Computed values

Mg1 O1, Ti replacing Mg next to a H interstitial, charge 0, spin 1/2, about Cs symmetry, nucleus: Mg with 1 H at 1.84 Å and 6 O at 2.09 to 2.26 Å, 2.87 Å from the atom with the most spin, mean of 2 alike | hybrid DFT (HSE06) (remark: the isotropic part lacks core polarization) | ²⁵Mg isotropic hyperfine coupling constant 0.63 MHz | axial component b of the ²⁵Mg hyperfine tensor (A$_{∥}$ = A$_{iso}$ + 2b) -0.24 MHz